[r2SCAN+rVV10] Al impurity at the coincidence-matched Rh(111)/bilayer-graphene heterointerface, 1 solute atom/0.81 nm², supercell matching 13:16 surface cells, rotation θ = 13.9°, ε(graphene) = -1.6%, -1.6% (remark: not checked against measurements; an idealized interface, with no sites tried inside the graphene; the host has moments that may be an artifact): free-surface segregation energy from a substitutional site in bulk Rh (negative if bound) (solute on the graphene fracture surface) = 4.72 eV
[DFT (r2SCAN)] Ru at the Rh(111)/3C-SiC(111) coincidence interface with Si-terminated SiC, area per solute 0.75 nm², supercell with 4:3 surface cells, rotation angle 30°, in-plane strains in SiC of 0.7% and 0.7% (remark: not checked against measurements; an idealized interface, with no sites tried inside the SiC; the conductor would break within itself first; includes a transfer of charge that parted faces wouldn't have): free-surface segregation energy from a substitutional site in bulk Rh (negative if bound) (solute on the SiC fracture surface) = 0.09 eV
[DFT (r2SCAN)] Ta at the Σ7 (321)[-111] symmetric tilt grain boundary in fcc Rh, one solute atom per 0.81 nm² (remark: not checked against measurements; the host has moments that may be an artifact): free-surface segregation energy from a substitutional site in bulk Rh (negative if bound) (solute at its most stable site on either fracture surface) = -0.32 eV